DFT results

Formula, Space group, Method, Result
GaAl2PAs2, I-4m2, r2SCAN, "lattice thermal conductivity (κ_xx + κ_yy + κ_zz)/3 at 300 K 36.28 W/(m K); lattice thermal conductivity κ_⊥ (normal to c) at 300 K 40.48 W/(m K); κ_l,avg (300 K, no isotope scattering) 36.85 W/(m K)"
CaSe2, Cmcm, TM, computed band gap E_g 0.00 eV